{"compound": "alpha-quartz SiO₂", "system": "vacancy-vacancy pair (V_O–V_Si), in its lowest form at each charge", "method": "DFT-HSE06", "remark": "the supercell may bias an open shell's anisotropy; depends on the cell's size; not checked against measurements", "slope of the formation energy with tensile biaxial strain in the (001) plane (charge -1, Fermi level at the valence band top) [meV/%]": -31, "slope of the formation energy with tensile strain under uniaxial stress along [100] (charge -1, Fermi level at the valence band top, minimum over orientations) [meV/%]": -82, "slope of the formation energy with tensile strain under uniaxial stress along [100] (charge -1, Fermi level at the valence band top, maximum over orientations) [meV/%]": 77}
{"compound": "1st TS for Hf-O cleavage with HF₂⁻(aq) as the etching species and the HfF₃-OHf(OH)₃ cluster standing in for HfO₂", "system": "3 further explicit waters, etchant at 1 mol/L, a path on which the metal first binds the new group; at this point: Hf-F forms and H transfer", "method": "B3LYP-D4/C-PCM", "Hf-O distance (bond to the leaving group) [Å]": 2.137, "magnitude of the imaginary frequency [cm-1]": 76, "Hf-F distance (forming bond) [Å]": 3.317, "angle between the forming bond and the bond to the leaving group [degrees]": 72}
{"compound": "gas-phase ligand exchange Sc(Me-amd)Cp2 + BH3 → ScHCp2 + BH2N(C(CH3)(NCH3))(CH3)", "system": "Me-amd: N,N'-dimethylacetamidinate", "method": "transition-state theory with Eckart tunneling on PW6B95-D3(BJ)//ωB97X-D3(BJ)", "remark": "not checked against measurements; the pair may be trapped as a complex", "log10 of the rate constant in cm³ molecule⁻¹ s⁻¹ (100 °C, high-pressure limit)": -20.8, "log10 of the rate constant in cm³ molecule⁻¹ s⁻¹ (200 °C, high-pressure limit)": -19.5, "log10 of the rate constant in cm³ molecule⁻¹ s⁻¹ (300 °C, high-pressure limit)": -18.6, "log10 of the rate constant in cm³ molecule⁻¹ s⁻¹ (400 °C, high-pressure limit)": -18.0}
{"compound": "a-Ga₂O₃", "system": "O atom (bonded to 3 Ga; 2.32 Å from the defect) at interstitial H (charge -1; as H on metal; nearest metals Ga at 1.5 Å, Ga at 2.6 Å, Ga at 3.4 Å, Ga at 3.4 Å and Ga at 3.5 Å)", "method": "HSE06 on r2SCAN geometries", "remark": "such values missed their lab check; a learned potential made the glass; usually not the lowest form at this charge", "quadrupole coupling C_Q of ¹⁷O [MHz]": 6.80}
{"compound": "hydroxylated α-Al2O3(0001), with 15.3 bridging OH per nm²", "system": "band of the symmetric Si-Cl stretch of Cl bonded to Si (mixed with the motion of the slab's own bonds; one mode per cell) at the reacting site after the step O-H* + SiCl4 → O-SiCl3* + HCl, 1.4 nm² cell", "method": "DFT-PBEsol", "remark": "not checked against measurements; the product may have lower forms; less sure, as it couples to atoms that were held; rough, from few k-points", "infrared intensity (per cell, summed over both in-plane directions) [km/mol]": 13}
{"compound": "Ga7AlAs8", "space_group": "F-43m", "system": "Fe on Ga's site, an ordered alloy, on the 24g site with 4 As neighbours at a mean 2.46 Å, with the pure elements as reservoirs", "method": "DFT-HSE06", "remark": "a hybrid suits this metal reservoir poorly; not checked against measurements", "formation energy with Fermi level in mid gap [eV]": 1.01, "most stable charge with Fermi level in mid gap [e]": -1, "formation energy with Fermi level at valence band top (charge 0) [eV]": 1.34, "formation energy with Fermi level at valence band top (charge -1) [eV]": 1.75}
{"compound": "SiOₓ (amorphous, x = 1.5, cell formula Si₄₄O₆₆)", "system": "reaction Si-O + HCl → Si-Cl + H-O of one molecule with one Si-O bond, at the bond with the lowest transition state found", "method": "r2SCAN on r2SCAN+rVV10 geometries", "remark": "barely checked against measurements; the glass is a bond-switching model; probably about 0.2 eV too low, to judge by coupled cluster on molecules", "activation barrier (from the molecule's lowest state beside the bond) [eV]": 0.65}
{"compound": "c-Si", "system": "platinum-tellurium pair (Pt_Si–Te_Si), charge 0, atom: Si with 1 Pt at 2.31 Å and 3 Si at 2.32 to 2.33 Å, 2.3 Å from the defect", "method": "r2SCAN ΔSCF", "remark": "such values missed their lab check; the ground state's spin is unsure; one k-point can split like atoms by about 0.3 eV; the frozen core may make Si's shifts 10 to 20% too large", "core-level Si 2p binding-energy shift (relative to the perfect crystal) [eV]": -0.76, "initial-state part of the Si 2p shift (relative to the perfect crystal) [eV]": -0.73, "final-state (screening) part of the Si 2p shift (relative to the perfect crystal) [eV]": -0.03}
{"compound": "amorphous phase of In-Ga-Zn-O with 3:2:1 cation stoichiometry", "system": "O atom (of those within 4 Å) whose 1s level changes most at an O vacancy (charge 0)", "method": "LAK ΔSCF on r2SCAN geometries", "remark": "not checked against measurements; a learned potential made the glass; some sites may ionize in a larger cell; some sites aren't minima in HSE06; some sites include a lasting rearrangement of the glass", "core-level O 1s binding-energy shift (relative to its element's mean in the defect-free film, mean over the 7 sites where it's bonded to 1 In, 1 Ga and 1 Zn) [eV]": -0.14}
{"compound": "Bi_4 adsorbed on 4H-SiC(0001) precovered with 1 ML of H (one atop each topmost Si)", "system": "lowest heaped or upright form", "method": "r2SCAN+rVV10", "shortest Bi-Bi distance within the cluster [Å]": 2.97, "shortest distance to a surface H atom [Å]": 3.38, "net Bader charge on the cluster [e]": 0.06, "net Hirshfeld spin moment on the cluster [μB]": 0.0, "adhesion energy against the free cluster frozen in this shape (positive if bound) [eV]": 0.46}
{"compound": "monoclinic ZrO2", "space_group": "P21/c", "system": "Cl on O's site next to interstitial O, charge -2, spin 1/2, on the O site with 3 Zr at a mean 2.09 Å, about C1 symmetry, nucleus: O with 3 Zr at 2.10 to 2.19 Å and 1 O at 2.37 Å, part of the defect, 3.4 Å from the atom with the most spin", "method": "DFT-HSE06", "principal ¹⁷O hyperfine value (smallest in size) [MHz]": -2.35, "principal ¹⁷O hyperfine value (middle in size) [MHz]": -2.47, "principal ¹⁷O hyperfine value (largest in size) [MHz]": -5.04, "core-polarization part of the isotropic ¹⁷O hyperfine coupling [MHz]": 0.50}
{"compound": "hydroxylated monoclinic HfO₂(1̄11) surface bearing 2.3 terminal OH and 2.3 bridging OH per nm²", "system": "reaction O-H* + AlMeCl2 → O-AlCl2* + CH4 (first ligand exchange), 1.31 nm² cell", "method": "transition-state theory on HSE06-D3(BJ)//r2SCAN+rVV10", "remark": "r2SCAN+rVV10 missed its lab check on barriers; a barrierless path may exist", "log10 of the rate constant of crossing the barrier in s⁻¹ (from the adsorbed state, 100 °C)": 2.6, "log10 of the rate constant of crossing the barrier in s⁻¹ (from the adsorbed state, 200 °C)": 4.7, "log10 of the rate constant of crossing the barrier in s⁻¹ (from the adsorbed state, 300 °C)": 6.1, "log10 of the rate constant of crossing the barrier in s⁻¹ (from the adsorbed state, 400 °C)": 7.1}